Calculated properties

(NH2 + H)/Si(100)-(2×1) (1 NH2 and 1 H per dimer, all NH2 on the same side of the row), reaction Mo(CO)6 → Mo(CO)5* + CO, 1.18 nm² periodic slab model by r2SCAN+rVV10 → dTS(Mo–N) of the bond formed in the reaction 2.92 Å, dTS(Mo–C) of the bond cleaved in the reaction 2.67 Å, lower limit of the transition-state imaginary frequency 137 1/cm, zero-point energy correction to the transition-state energy relative to the separated reactants -0.01 eV